First-principles data

1. the reaction SiH2I2* → SiH2I* + I* on Co/Si-terminated CoSi(100) precovered with 20.5 Co per nm², 1.17 nm² cell: harmonic transition-state theory on rev-vdW-DF2 (remark: this method missed its lab check on clean surfaces' barriers; further bonds break past the saddle) base-10 logarithm of the reactive sticking coefficient at 300 °C 0.0
2. quartz (O2Si) in P3221, Mg–Li complex (Mg(Si)–Li(i)), charge +1, spin 1, about C2 symmetry, nucleus: O with 2 Si at 1.59 to 1.64 Å, 2.52 Å from the atom with the most spin, mean of 2 alike: PBEsol on HSE06 geometries (remark: the ground state is unsure) ¹⁷O Fermi contact term -0.30 MHz, ¹⁷O dipolar hyperfine coupling T (A∥ = a_iso + 2T) -6.36 MHz, CQ(¹⁷O) -4.69 MHz, Voronoi spin population of the atom 0.075 electrons
3. amorphous InGaZnO_x (In/Ga/Zn molar ratio 2/1/2), O atom (bonded to 2 In and 1 Zn; 3.06 Å from the defect) at interstitial H (charge +1; as a hydroxyl; nearest metals Zn at 2.4 Å, In at 2.7 Å, In at 2.7 Å, In at 2.8 Å and Zn at 2.9 Å): r2SCAN (remark: not checked against measurements; a learned potential made the glass; without the cell's charged background, about 0.2 eV higher per unit of positive charge; with the core hole its sign may differ) O 1s binding energy shift without final-state effects, relative to the O average in the defect-free film -0.43 eV, initial-state chemical shift of the O 1s XPS binding energy from the same atom's defect-free value -0.14 eV
4. AlRu in Pm-3m, atomic chlorine adsorbed on the (110) surface, unreconstructed vicinal (5 4 -1) surface, steps along [1-11], 10.9 Å terraces, one Cl per 10.3 Å of step, Cl at the step bonded to 1 step-foot, 1 terrace and 1 step-edge Ru: RPBE on rescaled PBEsol geometries (remark: not checked against measurements) ΔE vs. lowest-energy terrace site 0.03 eV
5. amorphous In-Ga mixed oxide with a molar In-to-Ga ratio of 1:1, H atom (neighbours In at 1.73 Å (which has 4 O); nearest O at 2.33 and 2.72 Å) at an O vacancy with one H 2.5 Å away (charge -1; as H on metal; the missing O was bonded to 3 In; the metals nearest to the vacant site are In at 1.6 Å, In at 1.9 Å, In at 2.2 Å, Ga at 3.2 Å and In at 3.5 Å): LAK on r²SCAN geometries (remark: such values missed their lab check, which had only other elements; a learned potential made the glass; metals trap two of the electrons, and in HSE06 such forms are almost never as stable as charge +1) nuclear quadrupole coupling constant C_Q of ²H 0.060 MHz, EFG asymmetry parameter η 0.19
6. Si(111), with one OH on each top Si atom, ordered monolayer of the silanetriol C10H7F17O3Si (O-H* + R-Si(OH)3 → O-Si(OH)2R* + H2O, R = 1H,1H,2H,2H-perfluorodecyl), 2.23 molecules per nm², 2 per cell: optB88-vdW on rev-vdW-DF2 geometries (remark: this kind of calculation missed its lab check; such changes were mostly too negative; the silanes aren't cross-linked) work function shift ΔΦ on coating (vacuum-level step, excluding band bending) 0.55 eV
7. Al3As4In in P-43m, interstitial Ta atom (Ta(i)), chemically ordered alloy, elemental reservoirs (Δμi = 0 for all species): r²SCAN with HSE06 band edges (remark: a lower state may be missing; not checked against measurements) midgap formation energy 3.83 eV, equilibrium charge state for a mid-gap Fermi level 2 e
8. amorphous InGaZnO_x (In/Ga/Zn molar ratio 10/1/1), O atom (bonded to 3 In and 1 Ga; 3.34 Å from the defect) at interstitial H (charge +1; as a hydroxyl; nearest metals In at 2.7 Å, In at 2.7 Å, In at 2.7 Å, In at 3.2 Å and In at 3.2 Å): r2SCAN (remark: not checked against measurements; a learned potential made the glass; the structure isn't a minimum in HSE06; without the cell's charged background, about 0.2 eV higher per unit of positive charge; with the core hole its sign may differ) O 1s binding energy shift without final-state effects, relative to the O average in the defect-free film 0.15 eV, initial-state chemical shift of the O 1s XPS binding energy from the same atom's defect-free value 0.10 eV
9. bare Ge(111)-(2×2) surface with adatoms, reaction Al(CH3)3(g) → Al(CH3)2* + CH3* (dissociative adsorption; Al(CH3)2 goes to the Ge rest atom and CH3 to the Ge adatom) at an adatom and the nearest rest atom (bare Ge and bare Ge), in-plane supercell area 1.66 nm²: r²SCAN+rVV10 (remark: not checked against measurements) E_ads of the unreacted molecule (negative = bound) -0.97 eV, product energy referenced to the separated reactants -1.25 eV
10. clean rutile GeO2(110), ordered monolayer of the carboxylic acid C13H26O2 (R-COOH → RCOO* + H*, R = dodecyl, H* on a surface anion), 1-molecule cell, 2.8 molecules/nm²: rev-vdW-DF2 (remark: this kind of calculation missed its lab check; sensitive to the slab's thickness; such changes were mostly too negative) work function shift ΔΦ on coating (vacuum-level step, excluding band bending) -2.59 eV
11. 2H-MoS2 (P63/mmc) with Ta on 3.12% of the Mo sites (5.8×10²⁰ cm⁻³), bulk layered crystal, periodic array of neutral dopants, at the undoped r2SCAN+rVV10 lattice, no spin-orbit coupling: TASK on r²SCAN+rVV10 geometries (remark: the same calculation in HSE06 missed its lab check) hole optical effective mass 0.826 m₀, bare plasma energy 0.981 eV
12. monoclinic (P21/c) ZrO2 with Ba on 6.25% of the cation sites and Nb on 12.5% of the cation sites, stress-free, one quasi-random Zr26Nb4Ba2O64 cell: r2SCAN direction-averaged clamped-strain static permittivity 23.7, smallest eigenvalue of the static εr tensor at zero strain change 18.8, second-largest principal static permittivity at constant strain 24.9, greatest principal value of the static relative permittivity tensor at zero strain change 27.5
13. the reactant complex of the gas-phase ligand exchange MoO2(CH3)Cl + Al(CH3)3 → MoO2(CH3)2 + Al(CH3)2Cl, singlet: ωB97X-D3(BJ) molybdenum–chlorine distance for the bond that the reaction cleaves 2.36 angstrom, MBO(Mo–Cl) for the bond broken during the reaction 0.98, aluminum–carbon distance for the bond that the reaction cleaves 2.35 angstrom, MBO(Al–C) for the bond broken during the reaction 0.26, separation of the molybdenum and carbon atoms between which the reaction forms a bond 2.24 angstrom, Mo-C Mayer bond order (bond formed by the reaction) 0.92
14. single Al adatom at a close-packed step of Rh(100): PBEsol (remark: the same calculation in r2SCAN+rVV10 missed its lab check on metal adatoms) adatom adsorption energy at the lower step edge, referenced to the isolated atom (negative if bound) -5.977 eV
15. 4H-CSi, Se on the C site (Se(C)), polytype 4H, h site of the C sublattice, defect charge +2: r²SCAN + T-matrix (remark: not checked against measurements; the defect's scattering is probably a little low; a charged defect's resonance can depend on the cell's size) minimum resonant phonon-scattering frequency, sharp or broad, from the phase shifts δ(ω) 5.5 THz
16. AlI3* dissociation to AlI2* and I* on the Al/Ni-terminated NiAl(110) surface at a preadsorbed CO coverage of 8.5 nm⁻², slab cell with a surface area of 0.94 nm²: harmonic transition-state theory on RPBE//rev-vdW-DF2 (remark: may be too fast, as any rise to the separated fragments isn't counted; the reactant is unbound in this method, so this means little) log₁₀ of the forward rate constant kf (s⁻¹) at 200 °C -5.2, log₁₀ of the forward rate constant kf (s⁻¹) at 300 °C -2.3, log₁₀ of the forward rate constant kf (s⁻¹) at 400 °C -0.2
17. NbSi2 in P6222, Ni on Si's site: r2SCAN q_Bader(Ni) -0.43 e, local magnetic moment on Ni 0 Bohr magnetons, trace of the relaxation volume tensor 0.1 Å^3, closest Ni-Si contact 2.45 angstrom, closest Ni-Nb contact 2.66 angstrom
18. lithium and tantalum co-doped AlN, rocksalt phase, at 4.17% and 4.17% of the cation sites, respectively, zero pressure, one Al44Li2Ta2N48 SQS: HSE06 on r²SCAN+rVV10 geometries (remark: not checked against measurements) ΔEv relative to wurtzite (anion alignment) 0.24 eV, CBM relative to wurtzite CBM (aligned at the anions) -0.47 eV
19. MoOCl4* dissociation to MoOCl3* + Cl* on CH3/Mo(321) with 7.2 CH3 species/nm², slab cell with a surface area of 1.11 nm²: harmonic transition-state theory on rev-vdW-DF2 (remark: this method missed its lab check on clean surfaces' barriers; the saddle has no imaginary mode on a rigid slab; the layer rearranges into a higher form than its reference, and a lower one may exist; the search may have missed a lower arrangement of the layer; any barrier to entering the layer is left out; may be too fast, as any rise to the separated fragments isn't counted) log10 of the reactive sticking coefficient at 300 °C, neglecting site blocking by the layer 0.0
20. InP, B–H complex (B(In)–H(i)), charge -1, atom: P with 1 B at 2.05 Å and 3 In at 2.57 to 2.60 Å, 2.0 Å from the defect: r²SCAN ΔSCF (remark: such values missed their lab check, which had only other elements; one k-point can split like atoms by about 0.3 eV) P 2p BE shift vs. pristine crystal -0.01 eV, initial-state contribution to the P 2p core-level shift relative to the perfect crystal -0.02 eV, final-state contribution to the P 2p core-level shift relative to the perfect crystal 0.01 eV
21. AlH2(CH3) adsorbed on Al/Cu-terminated θ-CuAl2(101): r²SCAN+rVV10//rev-vdW-DF2 (remark: the same calculation in rev-vdW-DF2 missed its lab check) energy of adsorption (negative = exothermic) -1.84 eV, formation energy referenced to solid Al and gas-phase CH4 and H2 -0.09 eV
22. amorphous In-Ga-Zn oxide (In:Ga:Zn = 3:2:1), O atom (neighbours Zn at 2.02 Å (which has 4 O), Zn at 2.08 Å (4 O), In at 2.13 Å (5 O), In at 2.44 Å (6 O), In at 2.45 Å (5 O); 2.45 Å from the defect) at interstitial H (charge -1; as H on metal; nearest metals In at 1.9 Å, In at 1.9 Å, Zn at 2.3 Å, In at 2.7 Å and Ga at 3.3 Å): LAK ΔSCF on r²SCAN geometries (remark: not checked against measurements; a learned potential made the glass; usually not the lowest form at this charge; without the cell's charged background, about 0.2 eV higher per unit of positive charge) O 1s core-level binding energy shift relative to the O average in the defect-free film -0.49 eV
23. one S guest atom on suspended monolayer graphene with a six-vacancy pore (one ring), in its as-landed position: r²SCAN+rVV10 largest absolute site moment pointing against the main moment, in its PAW sphere 0.57 Bohr magnetons, largest site-projected magnetic moment, absolute value within its PAW sphere 0.57 Bohr magnetons
24. Sc,V-codoped polar orthorhombic HfO2 (Pca2₁) with 9.38% Sc and 9.38% V on the cation sites, cell relaxed to zero stress, single Hf26Sc3V3O64 SQS, all units switched together via the tetragonal structure: r²SCAN+rVV10 (remark: the tetragonal structure is distorted) transition-state cell volume normalised by the number of cation sites 32.87 Å^3, theoretical bandgap (at the transition state) 2.31 eV
25. tetragonal O3SrTi, Cr on the Ti site (Cr(Ti)), charge 0, spin 1, about C1 symmetry, nucleus: O with 1 Ti at 1.90 Å, 1 Cr at 1.99 Å and 3 Sr at 2.68 to 2.77 Å, 1.99 Å from the atom with the most spin: HSE06 (remark: some of the distortion may be the host's own) p-projected spin magnetization within the atom's PAW sphere -0.008 electrons
26. BaBr(H2O)8⁺ (aq), capped square antiprismatic, singlet: B3LYP-D4/C-PCM with 12 explicit outer waters mean bond length ⟨Ba–Br⟩ 3.690 angstrom, mean Ba–O(water) bond distance 2.884 angstrom, number of H-bonds donated by the solute to the outer waters 13, number of hydrogen bonds accepted from outer-sphere water molecules 7
27. fluorinated β-Ga2O3(010), θ(F) = 11.6 nm⁻², top Ga atom (originally bonded to 3 F and 2 O) carrying 1 NH2 (the surface has 1 F fewer), 1.37 nm² slab cell: r²SCAN+rVV10 (remark: the surface is metastable, as it has a lower form) atomic charge of Ga from Bader analysis 2.01 e, combined Bader charge of the ligands -0.42 e, displacement of the Ga atom toward the vacuum 0.02 angstrom, shortest Ga–surface bond length 1.85 angstrom, number of surface atoms still bonded to the Ga atom 4
28. the gas-phase protolysis SiCl4 + HBr → SiBrCl3 + HCl: ωB97X-D3(BJ) singlet TS entropy relative to isolated reactants (T = 298 K, p = 1 bar) -130.1 J/(mol K), ZPE contribution to ΔH‡ relative to the separated reactants on the singlet surface -0.8 kJ/mol
29. single Mo adatom on Al(111) with Sn in a quarter of its top layer: transition-state theory on RPBE (remark: not checked against measurements; the adatom is metastable, as it's lower once it enters or rearranges the surface; the adatom is partly embedded, or the surface buckles under it; the added element's arrangement is assumed; the prefactor is assumed, and may be tenfold off) jump rate per path along the easiest diffusion direction at 25 °C 1.7e-08 s⁻¹, jump rate per path along the easiest diffusion direction at 100 °C 0.00028 s⁻¹, jump rate per path along the easiest diffusion direction at 250 °C 21 s⁻¹, jump rate per path along the easiest diffusion direction at 400 °C 11000 s⁻¹
30. GaSb (110) surface, otherwise clean, reaction Cl* + H* → HCl(g) (recombinative desorption) at two bonded surface atoms (Ga-Cl and Sb-H), in-plane supercell area 1.58 nm²: transition-state theory on r²SCAN+rVV10 (remark: this method missed its lab check on barriers) base-10 logarithm of the barrier-crossing rate constant in s⁻¹ at 400 °C 4.1, base-10 logarithm of the barrier-crossing rate constant in s⁻¹ at 550 °C 5.7, base-10 logarithm of the barrier-crossing rate constant in s⁻¹ at 700 °C 6.9
31. formation of MoO(OH)Cl2F from MoO2Cl2 and HF via gas-phase addition: ωB97X-D3(BJ) singlet TS entropy relative to isolated reactants (T = 298 K, p = 1 bar) -143.4 J/(mol K), ZPE contribution to ΔH‡ relative to the separated reactants on the singlet surface 0.7 kJ/mol
32. reaction Ge(GeH3)2F-GeH3 + OH⁻ (Ge-Ge cleavage, aqueous, Ge cluster model), 3 additional explicit H₂O, etchant at 1 mol L⁻¹, associative reaction path: ωB97M-V/SMD//B3LYP-D4 (remark: this method missed its lab check; no saddle was found, so a constrained structure stands in for it) ΔG_TS1 relative to the sum of the isolated reactants (Ge–O bond making, T = 25 °C) 28.6 kJ/mol, Gibbs free energy ΔG at 25 °C of the second transition state, in which the Ge–Ge bond breaks, referenced to infinitely separated reactants 72.1 kJ/mol